DFT results

## zinc-blende lithium bromide
the relaxation of a second structure type (r²SCAN) results
theoretical KS band gap in the NaCl structure: 5.87 eV